CuPd2Ca2 (space group No. 71) | PET-OMAD-S (machine-learned potential) | min. optical phonon freq. at Γ (imag. as negative): 81.33 cm-1
NaKCsP (space group No. 164) | GGA-PBEsol | min. optical phonon freq. at Γ (imag. as negative): 40.70 cm-1
InAlS3 (space group C2/m) | MACE-MPA-0+D3(BJ) (machine-learned potential) | min. optical phonon freq. at Γ (imag. as negative): 50.09 cm-1
ordered Zr0.5Ti0.5Pd (space group No. 123) | GGA-PBEsol | min. optical phonon freq. at Γ (imag. as negative): 106.7 cm-1
PdCo2Fe2 (space group No. 139) | EAM (force field) | min. optical phonon freq. at Γ (imag. as negative): 138.1 cm-1
IrRuSrSi2 (space group No. 119) | GGA-PBEsol | min. optical phonon freq. at Γ (imag. as negative): 133.9 cm-1
RhNaSe2 (space group No. 166) | GGA-PBEsol | min. optical phonon freq. at Γ (imag. as negative): 113.2 cm-1
Ni2Mo (space group No. 63) | SevenNet-0 (machine-learned potential) | min. optical phonon freq. at Γ (imag. as negative): 109.1 cm-1
ordered Hf0.75Ti0.25S1.25Se0.75 (space group No. 8) | PET-MAD-S 1.6+D3(BJ) (machine-learned potential) | min. optical phonon freq. at Γ (imag. as negative): 57.43 cm-1
Pd2Bi (space group Cmc21) | PET-MAD-S 1.6 (machine-learned potential) | min. optical phonon freq. at Γ (imag. as negative): 36.23 cm-1
ZnLi4N2 (space group No. 166) | GGA-PBEsol | min. optical phonon freq. at Γ (imag. as negative): 205.1 cm-1 | orientationally averaged electronic relative permittivity εr,∞: 5.603 | long-wavelength index of refraction (isotropic average): 2.367 | Δn (ne − no): 0.512
LaPtGe3 (space group P2/m) | PET-MAD-S 1.6 (machine-learned potential) | min. optical phonon freq. at Γ (imag. as negative): -44.56 cm-1